compound  system  method  remark  enthalpy of mixing from the two-dimensional end members NiO and CdO of the same structure type [meV/atom]
CdNi3O4  2D form  PBEsol  doubtful: it includes the strain energy of another functional's geometry  65.87